Computed values

With r²SCAN, we obtain for Ba4Nb4O11 (P4/mmm) a T_lum (film thickness 10 nm) of 81 %, a bandwidth of hyperbolic dispersion of 0.28 eV and a ⟨ε2^inter⟩ (800–2500 nm) of 16.
With r²SCAN+rVV10, we obtain for TiSbS4 (P2/m) a T_lum (film thickness 10 nm) of 57 %, a bandwidth of hyperbolic dispersion of 0.52 eV and a ⟨ε2^inter⟩ (800–2500 nm) of 4.9.
Calculations on Ca2Au (Pnma) with r²SCAN yield a T_lum (film thickness 10 nm) of 42 %, a bandwidth of hyperbolic dispersion of 0.00 eV and a ⟨ε2^inter⟩ (800–2500 nm) of 31.
With r²SCAN, we obtain for hexagonal close-packed Li a T_lum (film thickness 10 nm) of 68 %, a bandwidth of hyperbolic dispersion of 0.00 eV and a ⟨ε2^inter⟩ (800–2500 nm) of 2.7.
Calculations on rhombohedral Y₂PTe (R3m) with r²SCAN+rVV10 yield a T_lum (film thickness 10 nm) of 44 %, a bandwidth of hyperbolic dispersion of 0.60 eV and a ⟨ε2^inter⟩ (800–2500 nm) of 1.6.
Calculations on rhombohedral CuS₂ (R3̄m) with r²SCAN yield a T_lum (film thickness 10 nm) of 81 %, a bandwidth of hyperbolic dispersion of 0.11 eV and a ⟨ε2^inter⟩ (800–2500 nm) of 9.2.
With r²SCAN+rVV10, we obtain for orthorhombic KBi₂Cl₈ (Cmmm) a T_lum (film thickness 10 nm) of 96 %, a bandwidth of hyperbolic dispersion of 1.37 eV and a ⟨ε2^inter⟩ (800–2500 nm) of 0.01.
Calculations on orthorhombic Sr₄Ag₃Zn (Pmm2) with r²SCAN yield a T_lum (film thickness 10 nm) of 46 %, a bandwidth of hyperbolic dispersion of 0.00 eV and a ⟨ε2^inter⟩ (800–2500 nm) of 32.
With r²SCAN+rVV10, we obtain for orthorhombic K₃Ga₂Sb₂ (Immm) a T_lum (film thickness 10 nm) of 49 %, a bandwidth of hyperbolic dispersion of 0.43 eV and a ⟨ε2^inter⟩ (800–2500 nm) of 1.4.
Calculations on orthorhombic SrY₂Se₃ (Immm) with r²SCAN+rVV10 yield a T_lum (film thickness 10 nm) of 87 %, a bandwidth of hyperbolic dispersion of 0.00 eV and a ⟨ε2^inter⟩ (800–2500 nm) of 7.0.
With r²SCAN, we obtain for tetragonal YbSe₂ (P4/nmm) a T_lum (film thickness 10 nm) of 78 %, a bandwidth of hyperbolic dispersion of 1.71 eV and a ⟨ε2^inter⟩ (800–2500 nm) of 18.
With r²SCAN+rVV10, we obtain for Ba2CuAuN (P4/mmm) a T_lum (film thickness 10 nm) of 69 %, a bandwidth of hyperbolic dispersion of 0.00 eV and a ⟨ε2^inter⟩ (800–2500 nm) of 11.
Calculations on monoclinic Sc₆AsS₅ (C2/m) with r²SCAN yield a T_lum (film thickness 10 nm) of 81 %, a bandwidth of hyperbolic dispersion of 0.00 eV and a ⟨ε2^inter⟩ (800–2500 nm) of 3.3.
With r²SCAN+rVV10, we obtain for Ca2YSe3 (P-3m1) a T_lum (film thickness 10 nm) of 93 %, a bandwidth of hyperbolic dispersion of 0.55 eV and a ⟨ε2^inter⟩ (800–2500 nm) of 5.2.
Calculations on orthorhombic SrAg (Cmcm) with r²SCAN yield a T_lum (film thickness 10 nm) of 45 %, a bandwidth of hyperbolic dispersion of 0.00 eV and a ⟨ε2^inter⟩ (800–2500 nm) of 26.
Calculations on hexagonal Hf₃Al₃C₅ (P6₃/mmc) with r²SCAN yield a T_lum (film thickness 10 nm) of 51 %, a bandwidth of hyperbolic dispersion of 0.85 eV and a ⟨ε2^inter⟩ (800–2500 nm) of 0.79.